Computed values

Sr2Hf2SiCl5 [Immm, orthorhombic] (under biaxial strain of +0.5% in the (010) plane) was studied in PBE (remark: doubtful), where its density of states N(E) averaged over approximately E_F ± 0.2 eV equals 0.248 states/eV per atom.
InAlHf2O6 [P4/mmm] was studied in PBEsol, where its density of states N(E) averaged over approximately E_F ± 0.2 eV equals 0.072 states/eV per atom.
bcc Fe [Im-3m] (+2.4% uniaxial strain along [001], other dimensions held) was studied in PBE, where its density of states N(E) averaged over approximately E_F ± 0.2 eV equals 0.945 states/eV per atom, its average electron speed at the Fermi level equals 4.091 10⁵ m/s, its spin polarization P close to the Fermi level equals 46.80 % and its highest spin magnetic moment among all atomic sites equals 2.168 μB. As measured, unstrained Fe (bcc, Im-3m) has an ordered moment of 2.2 μB (for Fe, 0 K, neutron diffraction).
Within r2SCAN, TiAl (titanium aluminide) [P2/m, monoclinic] (+4.5% shear deformation between [001] and [010]) is found to have a density of states N(E) averaged over approximately E_F ± 0.2 eV of 0.648 states/eV per atom.
Within PBE, face-centered cubic palladium is found to have a density of states N(E) averaged over approximately E_F ± 0.2 eV of 2.243 states/eV per atom, an average electron speed at the Fermi level of 2.780 10⁵ m/s, a Voigt–Reuss–Hill shear modulus of 48.43 GPa, a Hill Young's modulus E_H of 132.7 GPa, a second-order elastic constant C11 of 206.1 GPa and a second-order elastic constant C12 of 153.1 GPa. In the lab, it shows a shear modulus of 43 GPa (polycrystal, coarse-grained, fully dense), a Young's modulus of 124 GPa (298 K), a C11 of 222.13 GPa (single crystal, 293 K, ultrasonic) and a C12 of 175.2 GPa (280 K).
Within LDA, PdGeO2 [R-3m, rhombohedral] (under biaxial strain of +2.4% in the (0001) plane) is found to have a density of states N(E) averaged over approximately E_F ± 0.2 eV of 0.585 states/eV per atom and an average electron speed at the Fermi level of 2.782 10⁵ m/s.
Within LDA (VWN), L12 Pt3Sn [Pm-3m, cubic] (at p = 4 GPa) is found to have a density of states N(E) averaged over approximately E_F ± 0.2 eV of 0.294 states/eV per atom and an average electron speed at the Fermi level of 3.152 10⁵ m/s.
Within PBE, VZr2CN2 [Immm, orthorhombic] is found to have a density of states N(E) averaged over approximately E_F ± 0.2 eV of 0.499 states/eV per atom, a spin polarization P close to the Fermi level of 2.74 % and a highest spin magnetic moment among all atomic sites of 0.121 μB.
MnFePtNi5 [Pmm2, orthorhombic] (fixed MnFeCoNi5 cell) was studied in PBEsol, where its density of states N(E) averaged over approximately E_F ± 0.2 eV equals 0.797 states/eV per atom, its spin polarization P close to the Fermi level equals -17.06 % and its highest spin magnetic moment among all atomic sites equals 3.054 μB.
Within PBE, NiAs-type IrSn [P63/mmc, hexagonal] (+4.5% strain along [1-100], no Poisson relaxation) is found to have a density of states N(E) averaged over approximately E_F ± 0.2 eV of 0.492 states/eV per atom, an average electron speed at the Fermi level of 6.336 10⁵ m/s and a tension-positive uniaxial stress of 8.069 GPa.
Within AM05, TiMo [Cmmm] (+3.6% shear strain between [100] and [010]) is found to have a density of states N(E) averaged over approximately E_F ± 0.2 eV of 1.163 states/eV per atom, an average electron speed at the Fermi level of 4.526 10⁵ m/s, an E_strained − E_unstrained of 3.201 meV/atom and a tangential stress of 1.946 GPa.
Within PBE, NdS [Fm-3m] (+2% biaxial strain in the (001) plane) is found to have a density of states N(E) averaged over approximately E_F ± 0.2 eV of 1.702 states/eV per atom, an average electron speed at the Fermi level of 1.409 10⁵ m/s, a spin polarization P close to the Fermi level of 83.42 %, a highest spin magnetic moment among all atomic sites of 3.244 μB, an E_strained − E_unstrained of 6.912 meV/atom and an average in-plane normal stress (+ tensile, − compressive) of 2.539 GPa.